| formula | case | theory | remark | result |
|---|---|---|---|---|
| (0001) face of alpha-quartz SiO₂ bearing 9.7 fluorine atoms per square nanometer | etch step (*O)2SiF2 + HF(g) + H2O(g) → (*O)SiF3 + *OH + H2O(g) (HF breaking the Si-O back bond, with H2O as the proton's relay), periodic slab with a lateral area of 1.44 nm² | r2SCAN+rVV10 | a state may be no true minimum | zero-point correction ΔE_ZPE to the energy of reaction from isolated reactants to isolated products 0.08 eV |
| HfSiO₄ with an amorphous structure | reaction Si-O + HCl → Si-Cl + H-O of one molecule with one Si-O bond, single site chosen for a low-energy product: bond length 1.6 Å, Si under attack with 4 O neighbors, departing O with 2 Si neighbors and a bond angle of 130° | r2SCAN+rVV10 | a learned potential made the glass; the molecule splits at another bond first; the attacked bond doesn't fully break | zero-point vibrational energy correction to the reaction energy (isolated molecule and bare glass as reactants) 0.15 eV |